First-principles data

1. interstitial hydrogen close to the interface of Al2O3 with the (0001) face of 4H-SiC, 2.4 Å from interface 2 on the amorphous Al2O3 side, C face (000-1) of 4H-SiC, q = +1: 1 O bonds, q = -1: 2 Al bonds: HSE06 hybrid DFT (remark: one site in one model; one charge is only metastable; the H stays a proton, with its electrons on the stack's own atoms; its depth differs with its charge; this method missed its lab check) defect level (0/-1) above E_V of a-Al2O3 1.90 eV, E_c − E(0/-1), amorphous Al2O3 3.54 eV
2. an O vacancy near the interface of amorphous Al2O3 on amorphous SiO2, 3.2 Å into the amorphous Al2O3 from interface 2, at a site bonded to 3 Al: r2SCAN meta-GGA (remark: one site in one model; a metastable level in HSE06; not converged with the cell's size; an unsure charge correction; a lower structure may be missing; the same calculation in HSE06 missed its lab check) defect level (+2/+1) above E_V of a-Al2O3 3.24 eV